{"compound": "Mg3In2O6", "space_group": "No. 160", "system": "Zn replacing In (Zn_In) (5-fold site), 1 in 6", "method": "HSE", "remark": "doubtful", "calculated widest gap near the Fermi level [eV]": 1.637}
{"compound": "LaYAgZn", "space_group": "No. 99", "system": "neutral interstitial Ag (Ag_i), 32-atom cell", "method": "HSEsol", "density of states within about 0.4 eV of the Fermi level [states/eV per atom]": 0.675}
{"compound": "Ba4Sr2N3H3", "space_group": "No. 12", "method": "GGA-PBEsol", "hole mass (harmonic mean over directions) [m_e]": 1.033, "shear modulus (Hill average) [GPa]": 22.04, "Young's modulus (Hill average) [GPa]": 55.06, "highest zone-centre vibration of the computed cell [cm⁻¹]": 743.0, "energy of mixing from Ba2NH and Sr2NH in the P-3m1 structure [meV/atom]": 3.153, "Poisson's ratio (Hill average)": 0.249}
{"compound": "ordered Sn0.25Ge0.75", "space_group": "No. 63", "system": "(001) slab, 6.3 Å film, hydrogen-capped", "method": "HSE", "ionization energy [eV]": 4.89}
{"compound": "A15 Mo3Ir", "system": "Li replacing Ir (Li_Ir), 1 in 8", "method": "GGA-PBEsol", "remark": "doubtful", "substitution energy [eV]": 1.49}
{"compound": "Sc5Al3", "space_group": "No. 139", "method": "GGA-PBEsol", "density of states within about 0.2 eV of the Fermi level [states/eV per atom]": 1.047, "shear modulus (Hill average) [GPa]": 41.71, "Young's modulus (Hill average) [GPa]": 105.0, "elastic constant C11 [GPa]": 118.2, "elastic constant C12 [GPa]": 36.00, "elastic constant C13 [GPa]": 63.53}
{"compound": "Hf3TaFe4", "space_group": "P4/mmm", "system": "neutral Hf vacancy (site 2 of 2), 32-atom cell, from the pure elements", "method": "GGA-PBEsol", "defect formation energy [eV]": 3.50}
{"compound": "Co3PdNi", "space_group": "No. 160", "system": "Fe replacing Co (Fe_Co) (next to 9 Co and 3 Ni), 8.33% Fe", "method": "r²SCAN", "remark": "doubtful: differences from other cells or methods may come from unequal k-meshes, smearings or other settings", "net spin moment of the cell [μB]": 27.15}
{"compound": "ZnV2O6", "space_group": "Amm2", "system": "(110) surface, 5.6 Å film", "method": "GGA-PBEsol", "ionization energy [eV]": 7.60}
{"compound": "KBaSb", "space_group": "P63/mmc", "system": "(11-20) surface, 8.9 Å film", "method": "mTASK", "remark": "doubtful", "calculated smallest direct gap [eV]": 2.182}
{"compound": "MgCdZnSe3", "space_group": "No. 156", "system": "In replacing Zn (In_Zn) (site 2 of 2), 1 in 6", "method": "DFT-LDA", "calculated widest gap near the Fermi level [eV]": 0.545, "calculated gap between filled and empty levels [eV]": 0.000}
{"compound": "Ti4FeZn", "space_group": "No. 123", "system": "neutral Fe vacancy (V_Fe), 24-atom cell", "method": "TM", "density of states within about 0.4 eV of the Fermi level [states/eV per atom]": 0.862}